First-principles data

Q: What does RPBE//rev-vdW-DF2 give for cyclic CCH(O)CH₂CH₂CCHCH₂CH adsorbed on the Ru(0001) surface (remark: the same calculation in rev-vdW-DF2 missed its lab check)?
A: The formation energy (against H2O(g), CH4(g) and H2(g)) is 10.61 eV.